compound, symmetry, case, method, result
SnPtS2Se2, Pm, on the lattice of TiPtS2Se2, evGW0@PBEsol, computed Eg 0.9 eV
cubic Pd₃Si, Pm3̄m, cell parameters taken from Ni₃Si, rev-vdW-DF2, C44 295.5 GPa; Poisson's ratio νH in the Hill approximation 0.365; longitudinal sound velocity vl (polycrystalline) 8.577 km/s; transverse sound velocity vt of the polycrystalline aggregate 3.949 km/s; θD^el 602.9 K